Calculated properties

compound, symmetry, case, functional, remark, density of states within about 0.4 eV of the Fermi level [states/eV per atom]
orthorhombic Ti2ZrN4, "Cmcm, No. 63", "substitutional Sb impurity at the Ti site (SbTi), with 25% antimony", optB88-vdW, -, 0.150
W2NCl8, P-1, "S substituting for Cl (site 4 of 4), 1 in 24", HSE06, "doubtful: the average over energy may be far from the value at the Fermi level itself, and can even change the other way", 0.212
trigonal Sn4TaSe10, "P-3m1, No. 164", "substitutional Te impurity at the Se site (TeSe) (site 2 of 5), substitution level 1/30", r2SCAN+D3(BJ), doubtful, 0.197
trigonal ZnPd2Mg6, "P-3m1, No. 164", "substitutional Ag impurity at the Mg site (AgMg) (next to 3 Mg, 3 Pd and 1 Zn), substitution level 1/24", PBEsol, -, 0.298
orthorhombic Zn5Pd4Sr2, "Fmmm, No. 69", "neutral vacant Zn site (VZn) (site 3 of 3), 33-atom simulation cell", r2SCAN, -, 0.306
Ca3ZrPd4, P4/mmm, "Hf substituting for Zr, 1 in 4", HISS, -, 0.369
monoclinic Rh5VTi6, "C2/m, No. 12", -, PBEsol, -, 0.911
Mg2ScZrAu2Ag2, P-4m2, -, r2SCAN, -, 0.518
rhombohedral NbZr4N5, "R-3m, No. 166", "neutral vacant Zr site (VZr) (site 2 of 2), 30-atom simulation cell", r2SCAN+SOC, -, 0.310
rhombohedral Y8As4P3S, "R-3m, No. 166", -, optB88-vdW, -, 0.170
In3GaP2Sb2, Pm, "Al substituting for In (site 1 of 3), 1 in 12", HSE06, -, 0.049
hexagonal AuLaAs, "P6_3/mmc, No. 194", "substitutional Pt impurity at the Au site (PtAu), substitution level 1/8", LDA, -, 0.651
tetragonal ZnPd3Sr2Si4, "P-4m2, No. 115", "substitutional As impurity at the Si site (AsSi) (site 2 of 3), with 25% arsenic", rev-vdW-DF2, -, 0.432
Ta2Ti6Si5Ge3, Pm, -, rev-vdW-DF2, -, 0.594
trigonal niobium(II) sulfide (NbS), "P3m1, No. 156", "substitutional Ce impurity at the Nb site (CeNb), substitution level 1/18", optPBE-vdW, -, 0.726
tetragonal FeMnZrP2, "I-4m2, No. 119", "neutral P-on-Mn antisite defect (PMn), 25-atom simulation cell", PBEsol, -, 0.578